Within WC, NaLi2Lu3S6 in C2/m (remark: doubtful: it includes the strain energy of another functional's geometry) is found to have an energy of mixing from LiLuS2 and NaLuS2 in the R-3m structure of 10.53 meV/atom.
monoclinic Lu3LiNa2S6 in C2/m was studied in HSE (remark: doubtful: it includes the strain energy of another functional's geometry), where its energy of mixing from LiLuS2 and NaLuS2 in the R-3m structure equals 9.235 meV/atom.